DFT results

- amorphous InGaZnO4, O atom (bonded to 1 In and 2 Ga; 3.39 Å from the defect) at interstitial H (charge -1; as H on metal; nearest metals In at 1.7 Å, Ga at 1.9 Å, Ga at 2.9 Å, In at 3.4 Å and In at 3.5 Å): r2SCAN (remark: not checked against measurements; a learned potential made the glass; usually not the lowest form at this charge; without the cell's charged background, about 0.2 eV higher per unit of positive charge; with the core hole its sign may differ) O 1s binding energy shift in the initial-state approximation, relative to the O mean in the pristine film -0.64 eV, defect-induced initial-state shift in the O 1s binding energy of the same atom -0.09 eV